DFT results

With HSE06+rVV10 on r²SCAN+rVV10 geometries, we obtain for single Mo atom on Se-deficient freestanding monolayer 1T-HfSe2, with a closest pair of Se atoms removed from the top and bottom surfaces (remark: the same calculation in r2SCAN+rVV10 missed its lab check; the empty opening is metastable) an energy at the most stable site relative to an adatom on the pristine sheet of -1.18 eV.
Calculations on HfO2 in the tetragonal P42/nmc structure with Gd replacing 12.5% of the cations and F replacing 6.25% of the anions (stress-free, one quasi-random Hf28Gd4O60F4 cell) with hybrid DFT (HSE06) (remark: the same calculation in r2SCAN+rVV10 missed its lab check; the tetragonal cell is distorted, and is tetragonal only on average) yield an orientationally averaged static dielectric constant, clamped cell of 34.6, a lowest principal low-frequency permittivity at constant strain, electronic plus ionic of 21.1, an intermediate principal low-frequency dielectric constant at constant strain, ionic plus electronic of 38.6 and a highest principal static relative permittivity at constant strain of 44.1.